Compound  Method  Result
orthorhombic AlTaO4(010)/tetragonal MgSb2O6(100)  r2SCAN+rVV10 with HSE06 band edges  valence band step from MgSb2O6 to AlTaO4 0.82 eV; conduction band step from MgSb2O6 to AlTaO4 2.53 eV
HfO2(010) (Pbca)/monoclinic InTaO4(010)  r2SCAN+rVV10 with HSE06 band edges  valence band step from InTaO4 to HfO2 0.48 eV; conduction band step from InTaO4 to HfO2 1.13 eV